Computed values

According to harmonic transition-state theory on optB88-vdW//rev-vdW-DF2, the reaction ring-C6* → chain-C6* on Ru(10-15) (chain-C6: a chain of bare carbon atoms, ring-C6: a ring of bare carbon atoms) (remark: the same calculation in rev-vdW-DF2 missed its lab check on barriers) has a log10 kf(200 °C) in s⁻¹ of 9.4, a log10 kf(300 °C) in s⁻¹ of 10.1, a log10 kf(400 °C) in s⁻¹ of 10.6 and a log10(k_−1/s⁻¹), reverse step, T = 300 °C of -3.4.
According to harmonic transition-state theory on r2SCAN+rVV10//rev-vdW-DF2, *CHC + *O → *C2 + *OH on Mo(321) (remark: the same calculation in rev-vdW-DF2 missed its lab check on barriers) has a common logarithm of the rate constant of the forward reaction in s⁻¹ per site, at 200 °C and unit coverages of -3.3, a common logarithm of the rate constant of the forward reaction in s⁻¹ per site, at 300 °C and unit coverages of -0.4, a common logarithm of the rate constant of the forward reaction in s⁻¹ per site, at 400 °C and unit coverages of 1.6 and a common logarithm of the rate constant of the back reaction in s⁻¹ per site, at 300 °C and unit coverages of 3.9.